(11-20) MgSc<sub>2</sub>MnO<sub>6</sub> surface (R-3, #148), 7.9 Å thick film; GGA-PBEsol; maximum local spin moment 2.513 Bohr magnetons
(101) Nb<sub>5</sub>VW<sub>4</sub> surface (P4/mmm, #123), 9.4 Å thick film; HSE; DOS near E<sub>F</sub> (about ±0.2 eV) 0.672 states/eV per atom
Mg<sub>5</sub>P<sub>8</sub> (C2/m, #12), neutral P vacancy (site 3 of 3), P-rich limit, 26-atom supercell; LDA (remark: doubtful: it includes the strain energy of another functional's geometry); formation energy E<sub>f</sub> 1.46 eV
V<sub>3</sub>Mo<sub>2</sub>Pd (P4/mmm, #123), Fe-for-vanadium substitution (next to 4 Mo, 4 Pd and 6 V), 1 of 12 replaced; r²SCAN (remark: doubtful); spin polarization ratio near the Fermi energy 8.65 %; total spin magnetic moment of the cell 6.048 Bohr magnetons